Computed values

MoSSe in Cm, 2D slab, 1-layer by r²SCAN+D3(BJ) (remark: doubtful) -> ionization energy 5.63 eV
Bi₅SbSeTe₈ in Cm, 2D slab, 1-layer by rev-vdW-DF2 -> calculated bandgap 0.85 eV
ordered In₀.₄Ga₀.₄Al₀.₂Sb in R3m, (11-20)-oriented surface, film 9.0 angstroms in thickness by DFT (PBEsol) -> E_vac − E_CBM 3.96 eV
vacancy-ordered double perovskite cesium hexabromostannate(IV), (111)-oriented surface, film 6.2 angstroms in thickness by r2SCAN meta-GGA -> ionization energy 6.59 eV
boron subphosphide in R-3m by r²SCAN0 -> calculated largest gap near EF 4.051 eV, calculated energy separation between the highest filled and lowest empty states 4.051 eV [experimental value: band gap = 3.3 eV (boron carbide type, 300 K, indirect, E perpendicular to c, optical absorption)]
TiWAlC in P-3m1 by DFT-LDA -> lattice constant a 2.985 Å, c-axis lattice parameter 13.43 Å
anti-ThCr2Si2-type La₂BiO₂, (100)-oriented surface, film 8.2 angstroms in thickness by DFT (PBE) -> work function Φ 2.82 eV
SnSi3 in P3m1, Bi substituting for Sn, 1 in 9 by r²SCAN+rVV10 -> calculated energy separation between the highest filled and lowest empty states 0.000 eV